Simulation summary

Rh₆MgGeAs₃ in P-6m2, #187 was studied in r²SCAN, where its resistivity at 300 K of a square wire 8 nm wide in r2SCAN, with any correction for spin-orbit coupling equals 86.6 μΩ cm, its Drude lifetime of the electrons at 300 K in r2SCAN, with any correction for spin-orbit coupling equals 8.5 fs, its phonon-limited resistivity at 77 K by Ziman's formula in r2SCAN, with any correction for spin-orbit coupling equals 10.67 μΩ cm, its plasma energy in r2SCAN, with any correction for spin-orbit coupling equals 2.98 eV, its rise of the phonon-limited resistivity with temperature at 300 K in r2SCAN, with any correction for spin-orbit coupling equals 0.359 % per K and its ratio of the highest to the lowest resistivity by direction in r2SCAN, with any correction for spin-orbit coupling equals 1.03.
Within r²SCAN, Sc4N3 in R-3m is found to have a resistivity at 300 K of a square wire 8 nm wide in r2SCAN, with any correction for spin-orbit coupling of 34.8 μΩ cm, a Drude lifetime of the electrons at 300 K in r2SCAN, with any correction for spin-orbit coupling of 25.7 fs, a phonon-limited resistivity at 77 K by Ziman's formula in r2SCAN, with any correction for spin-orbit coupling of 0.90 μΩ cm, a plasma energy in r2SCAN, with any correction for spin-orbit coupling of 2.87 eV, a rise of the phonon-limited resistivity with temperature at 300 K in r2SCAN, with any correction for spin-orbit coupling of 0.491 % per K and a ratio of the highest to the lowest resistivity by direction in r2SCAN, with any correction for spin-orbit coupling of 6.18.
Within r²SCAN, Ti₂BC in Cmcm, #63 is found to have a resistivity at 300 K of a square wire 8 nm wide in r2SCAN, with any correction for spin-orbit coupling of 25.1 μΩ cm, a Drude lifetime of the electrons at 300 K in r2SCAN, with any correction for spin-orbit coupling of 16.2 fs, a phonon-limited resistivity at 77 K by Ziman's formula in r2SCAN, with any correction for spin-orbit coupling of 0.87 μΩ cm, a plasma energy in r2SCAN, with any correction for spin-orbit coupling of 3.80 eV, a rise of the phonon-limited resistivity with temperature at 300 K in r2SCAN, with any correction for spin-orbit coupling of 0.512 % per K and a ratio of the highest to the lowest resistivity by direction of 1.92.
Within r²SCAN, CaLaCu4 in Imm2 (spin-orbit: if heavy) is found to have a resistivity at 300 K of a square wire 8 nm wide in r2SCAN, with any correction for spin-orbit coupling of 33.4 μΩ cm.
Within r²SCAN, Ga₂Ni₃Sr in Cmmm, #65 (spin-orbit: if heavy) is found to have a resistivity at 300 K of a square wire 8 nm wide in r2SCAN, with any correction for spin-orbit coupling of 26.0 μΩ cm.
Within r²SCAN, Y₂AsSe in R-3m, #166 (spin-orbit: if heavy) is found to have a resistivity at 300 K of a square wire 8 nm wide in r2SCAN, with any correction for spin-orbit coupling of 39.2 μΩ cm.
Within r²SCAN, Al₅Cu₅Sr₂ in Amm2, #38 is found to have a resistivity at 300 K of a square wire 8 nm wide in r2SCAN, with any correction for spin-orbit coupling of 48.9 μΩ cm, a Drude lifetime of the electrons at 300 K of 13.66 fs, a phonon-limited resistivity at 77 K by Ziman's formula in r2SCAN, with any correction for spin-orbit coupling of 5.39 μΩ cm, a plasma energy in r2SCAN of 3.30 eV, a rise of the phonon-limited resistivity with temperature at 300 K in r2SCAN, with any correction for spin-orbit coupling of 0.367 % per K and a ratio of the highest to the lowest resistivity by direction in r2SCAN, with any correction for spin-orbit coupling of 1.31.
Within r²SCAN, Ru₃PrB₂ in P6/mmm, #191 is found to have a resistivity at 300 K of a square wire 8 nm wide in r2SCAN, with any correction for spin-orbit coupling of 31.3 μΩ cm, a Drude lifetime of the electrons at 300 K of 6.85 fs, a phonon-limited resistivity at 77 K by Ziman's formula in r2SCAN, with any correction for spin-orbit coupling of 5.70 μΩ cm, a plasma energy in r2SCAN of 4.55 eV, a rise of the phonon-limited resistivity with temperature at 300 K in r2SCAN, with any correction for spin-orbit coupling of 0.374 % per K and a ratio of the highest to the lowest resistivity by direction in r2SCAN, with any correction for spin-orbit coupling of 1.69.
In₂CuSe₄ in I-4, #82 was studied in r²SCAN, where its resistivity at 300 K of a square wire 8 nm wide in r2SCAN, with any correction for spin-orbit coupling equals 97.5 μΩ cm, its Drude lifetime of the electrons at 300 K equals 11.58 fs, its phonon-limited resistivity at 77 K by Ziman's formula in r2SCAN, with any correction for spin-orbit coupling equals 14.02 μΩ cm, its plasma energy in r2SCAN equals 2.51 eV, its rise of the phonon-limited resistivity with temperature at 300 K in r2SCAN, with any correction for spin-orbit coupling equals 0.346 % per K and its ratio of the highest to the lowest resistivity by direction in r2SCAN, with any correction for spin-orbit coupling equals 1.07.
AlZn₃Sr₃ in Cmcm, #63 (spin-orbit: if heavy) was studied in r²SCAN, where its resistivity at 300 K of a square wire 8 nm wide in r2SCAN, with any correction for spin-orbit coupling equals 47.5 μΩ cm.
YZrNi2 in Amm2 (spin-orbit: if heavy) was studied in r²SCAN, where its resistivity at 300 K of a square wire 8 nm wide in r2SCAN, with any correction for spin-orbit coupling equals 42.4 μΩ cm.
AlAg₄Ca in Cmmm, #65 was studied in r²SCAN, where its resistivity at 300 K of a square wire 8 nm wide in r2SCAN, with any correction for spin-orbit coupling equals 16.3 μΩ cm, its Drude lifetime of the electrons at 300 K equals 11.2 fs, its phonon-limited resistivity at 77 K by Ziman's formula in r2SCAN, with any correction for spin-orbit coupling equals 1.87 μΩ cm, its plasma energy in r2SCAN equals 6.67 eV, its rise of the phonon-limited resistivity with temperature at 300 K in r2SCAN, with any correction for spin-orbit coupling equals 0.352 % per K and its ratio of the highest to the lowest resistivity by direction in r2SCAN, with any correction for spin-orbit coupling equals 2.04.
Within r²SCAN, Y₃C in Immm, #71 is found to have a resistivity at 300 K of a square wire 8 nm wide in r2SCAN, with any correction for spin-orbit coupling of 62.8 μΩ cm, a Drude lifetime of the electrons at 300 K in r2SCAN, with any correction for spin-orbit coupling of 7.1 fs, a phonon-limited resistivity at 77 K by Ziman's formula in r2SCAN, with any correction for spin-orbit coupling of 14.64 μΩ cm, a plasma energy in r2SCAN, with any correction for spin-orbit coupling of 2.65 eV, a rise of the phonon-limited resistivity with temperature at 300 K in r2SCAN, with any correction for spin-orbit coupling of 0.380 % per K and a ratio of the highest to the lowest resistivity by direction of 3.88.
Within r²SCAN, Nb₄GeC₂ in Cmcm, #63 is found to have a resistivity at 300 K of a square wire 8 nm wide in r2SCAN, with any correction for spin-orbit coupling of 54.8 μΩ cm, a Drude lifetime of the electrons at 300 K in r2SCAN, with any correction for spin-orbit coupling of 9.7 fs, a phonon-limited resistivity at 77 K by Ziman's formula in r2SCAN, with any correction for spin-orbit coupling of 5.80 μΩ cm, a plasma energy in r2SCAN, with any correction for spin-orbit coupling of 3.26 eV, a rise of the phonon-limited resistivity with temperature at 300 K in r2SCAN, with any correction for spin-orbit coupling of 0.401 % per K and a ratio of the highest to the lowest resistivity by direction of 1.54.
Within r²SCAN, Pd₄SrSi₂ in P4₂/mnm, #136 is found to have a resistivity at 300 K of a square wire 8 nm wide in r2SCAN, with any correction for spin-orbit coupling of 27.6 μΩ cm, a Drude lifetime of the electrons at 300 K in r2SCAN, with any correction for spin-orbit coupling of 9.9 fs, a phonon-limited resistivity at 77 K by Ziman's formula in r2SCAN, with any correction for spin-orbit coupling of 4.32 μΩ cm, a plasma energy in r2SCAN, with any correction for spin-orbit coupling of 4.29 eV, a rise of the phonon-limited resistivity with temperature at 300 K in r2SCAN, with any correction for spin-orbit coupling of 0.366 % per K and a ratio of the highest to the lowest resistivity by direction of 1.83.
Within r²SCAN, Ti3SiO in Cmcm is found to have a resistivity at 300 K of a square wire 8 nm wide in r2SCAN, with any correction for spin-orbit coupling of 36.0 μΩ cm, a Drude lifetime of the electrons at 300 K in r2SCAN, with any correction for spin-orbit coupling of 17.3 fs, a phonon-limited resistivity at 77 K by Ziman's formula in r2SCAN, with any correction for spin-orbit coupling of 2.31 μΩ cm, a plasma energy in r2SCAN, with any correction for spin-orbit coupling of 3.07 eV, a rise of the phonon-limited resistivity with temperature at 300 K of 0.425 % per K and a ratio of the highest to the lowest resistivity by direction in r2SCAN, with any correction for spin-orbit coupling of 2.70.
Within r²SCAN, ZrMoGe in Pnma is found to have a resistivity at 300 K of a square wire 8 nm wide in r2SCAN, with any correction for spin-orbit coupling of 55.0 μΩ cm, a Drude lifetime of the electrons at 300 K of 13.8 fs, a phonon-limited resistivity at 77 K by Ziman's formula in r2SCAN, with any correction for spin-orbit coupling of 5.10 μΩ cm, a plasma energy in r2SCAN of 2.99 eV, a rise of the phonon-limited resistivity with temperature at 300 K in r2SCAN, with any correction for spin-orbit coupling of 0.372 % per K and a ratio of the highest to the lowest resistivity by direction in r2SCAN, with any correction for spin-orbit coupling of 1.68.
Al₂Ti₃O in P4₁32, #213 was studied in r²SCAN, where its resistivity at 300 K of a square wire 8 nm wide in r2SCAN, with any correction for spin-orbit coupling equals 156.1 μΩ cm, its Drude lifetime of the electrons at 300 K equals 18.5 fs, its phonon-limited resistivity at 77 K by Ziman's formula in r2SCAN, with any correction for spin-orbit coupling equals 7.54 μΩ cm, its plasma energy in r2SCAN equals 1.58 eV, its rise of the phonon-limited resistivity with temperature at 300 K in r2SCAN, with any correction for spin-orbit coupling equals 0.419 % per K and its ratio of the highest to the lowest resistivity by direction in r2SCAN, with any correction for spin-orbit coupling equals 1.00.
GaSc₃N₂ in P6₃/mmc, #194 was studied in r²SCAN, where its resistivity at 300 K of a square wire 8 nm wide in r2SCAN, with any correction for spin-orbit coupling equals 46.7 μΩ cm, its Drude lifetime of the electrons at 300 K in r2SCAN, with any correction for spin-orbit coupling equals 6.2 fs, its phonon-limited resistivity at 77 K by Ziman's formula in r2SCAN, with any correction for spin-orbit coupling equals 10.99 μΩ cm, its plasma energy in r2SCAN, with any correction for spin-orbit coupling equals 4.01 eV, its rise of the phonon-limited resistivity with temperature at 300 K equals 0.350 % per K and its ratio of the highest to the lowest resistivity by direction in r2SCAN, with any correction for spin-orbit coupling equals 13.31.
Al₂Ru₃Si in Immm, #71 (spin-orbit: if heavy) was studied in r²SCAN, where its resistivity at 300 K of a square wire 8 nm wide in r2SCAN, with any correction for spin-orbit coupling equals 14.3 μΩ cm.
Within r²SCAN, Ca3ScPd4 in P4/mmm is found to have a resistivity at 300 K of a square wire 8 nm wide in r2SCAN, with any correction for spin-orbit coupling of 16.5 μΩ cm, a Drude lifetime of the electrons at 300 K of 20.4 fs, a phonon-limited resistivity at 77 K by Ziman's formula in r2SCAN, with any correction for spin-orbit coupling of 2.15 μΩ cm, a plasma energy in r2SCAN of 4.73 eV, a rise of the phonon-limited resistivity with temperature at 300 K in r2SCAN, with any correction for spin-orbit coupling of 0.348 % per K and a ratio of the highest to the lowest resistivity by direction in r2SCAN, with any correction for spin-orbit coupling of 1.16.
Within r²SCAN, epsilon-TiO is found to have a resistivity at 300 K of a square wire 8 nm wide in r2SCAN, with any correction for spin-orbit coupling of 68.0 μΩ cm, a Drude lifetime of the electrons at 300 K in r2SCAN, with any correction for spin-orbit coupling of 53.1 fs, a phonon-limited resistivity at 77 K by Ziman's formula of 1.69 μΩ cm, a plasma energy in r2SCAN, with any correction for spin-orbit coupling of 1.93 eV, a rise of the phonon-limited resistivity with temperature at 300 K in r2SCAN, with any correction for spin-orbit coupling of 0.453 % per K and a ratio of the highest to the lowest resistivity by direction in r2SCAN, with any correction for spin-orbit coupling of 1.14.
Sc2MgGe2 in P4/mbm was studied in r²SCAN, where its resistivity at 300 K of a square wire 8 nm wide in r2SCAN, with any correction for spin-orbit coupling equals 37.1 μΩ cm, its Drude lifetime of the electrons at 300 K in r2SCAN, with any correction for spin-orbit coupling equals 21.4 fs, its phonon-limited resistivity at 77 K by Ziman's formula equals 3.62 μΩ cm, its plasma energy in r2SCAN, with any correction for spin-orbit coupling equals 2.75 eV, its rise of the phonon-limited resistivity with temperature at 300 K in r2SCAN, with any correction for spin-orbit coupling equals 0.378 % per K and its ratio of the highest to the lowest resistivity by direction in r2SCAN, with any correction for spin-orbit coupling equals 1.66.
Within r²SCAN, AgBr₂ in C2/m, #12 is found to have a resistivity at 300 K of a square wire 8 nm wide in r2SCAN, with any correction for spin-orbit coupling of 102.3 μΩ cm, a Drude lifetime of the electrons at 300 K of 4.92 fs, a phonon-limited resistivity at 77 K by Ziman's formula in r2SCAN, with any correction for spin-orbit coupling of 21.79 μΩ cm, a plasma energy in r2SCAN of 3.16 eV, a rise of the phonon-limited resistivity with temperature at 300 K in r2SCAN, with any correction for spin-orbit coupling of 0.342 % per K and a ratio of the highest to the lowest resistivity by direction in r2SCAN, with any correction for spin-orbit coupling of 239.44.